DFT (PBE) predicts that Fe2CoPd (P4/mmm) (-1% biaxial strain in the (001) plane) has a D(E) averaged from about 0.2 eV below to about 0.2 eV above EF of 0.790 states/eV per atom, an avg. Fermi velocity vF of 3.236 10⁵ m/s, a spin polarisation near the Fermi level of -62.34 % and a maximum spin magnetic moment on a single atom of 2.809 Bohr magnetons.
r²SCAN+rVV10 predicts that gallium lead telluride (GaPbTe) (R-3m, no. 166) (-0.5% biaxial strain parallel to (0001)) has a D(E) averaged from about 0.2 eV below to about 0.2 eV above EF of 0.476 states/eV per atom, an E(ε) − E(0) of 0.249 meV/atom and a direction-averaged in-plane stress σip (positive for tension) of -0.312 GPa.
DFT (PBEsol) gives the Ni-Hg-Al compound NiHgAl4 (R-3m, no. 166) (-2% biaxial strain parallel to (0001)) a D(E) averaged from about 0.2 eV below to about 0.2 eV above EF of 0.305 states/eV per atom, an E(ε) − E(0) of 6.523 meV/atom and a direction-averaged in-plane stress σip (positive for tension) of -3.039 GPa.
DFT (r2SCAN) gives HfTi3Si4 (Pmmm) a D(E) averaged from about 0.2 eV below to about 0.2 eV above EF of 0.501 states/eV per atom.
DFT (PBE) gives potassium copper sulfide (KCu4S3) (P4/mmm, no. 123) a D(E) averaged from about 0.2 eV below to about 0.2 eV above EF of 0.476 states/eV per atom.
DFT (PBEsol) gives an isolated sheet of ZrVSe3Te a D(E) averaged from about 0.2 eV below to about 0.2 eV above EF of 0.560 states/eV per atom, a spin polarisation near the Fermi level of 58.23 % and a maximum spin magnetic moment on a single atom of 1.125 Bohr magnetons.
rSCAN predicts that ordered Zr0.5Ti0.5NiSi2 (Pm, no. 6) (+3% biaxial strain parallel to (010)) has a D(E) averaged from about 0.2 eV below to about 0.2 eV above EF of 0.320 states/eV per atom.
DFT (PBEsol) gives Ge2SbGaTe5 (P3m1, no. 156) a D(E) averaged from about 0.2 eV below to about 0.2 eV above EF of 0.283 states/eV per atom.
DFT-LDA gives platinum cobalt silicide (PtCoSi2) (P21/m, no. 11) a D(E) averaged from about 0.2 eV below to about 0.2 eV above EF of 0.214 states/eV per atom.
DFT (PBEsol) predicts that auricupride (AuCu3) has a D(E) averaged from about 0.2 eV below to about 0.2 eV above EF of 0.281 states/eV per atom and an avg. Fermi velocity vF of 8.247 10⁵ m/s.
TPSS gives bismuth niobium selenide (BiNbSe4) (P-6m2, no. 187) a D(E) averaged from about 0.2 eV below to about 0.2 eV above EF of 0.835 states/eV per atom.
revPBE gives LiAu2CuSe2 (P-6m2) (remark: doubtful) a D(E) averaged from about 0.2 eV below to about 0.2 eV above EF of 0.155 states/eV per atom.
DFT-LDA predicts that ZrReS3Te (P3m1, no. 156) has a D(E) averaged from about 0.2 eV below to about 0.2 eV above EF of 0.885 states/eV per atom.
DFT (PBE) predicts that NiSiAs (F-43m) has a D(E) averaged from about 0.2 eV below to about 0.2 eV above EF of 0.543 states/eV per atom and an avg. Fermi velocity vF of 6.294 10⁵ m/s.
DFT (PBEsol) predicts that Nb2S5 (P2/m) (at 7.5 GPa) has a D(E) averaged from about 0.2 eV below to about 0.2 eV above EF of 0.419 states/eV per atom and an enthalpy relative to the I4/mmm phase of -511.1 meV/atom.
WC predicts that simple cubic Bi has a D(E) averaged from about 0.2 eV below to about 0.2 eV above EF of 0.545 states/eV per atom.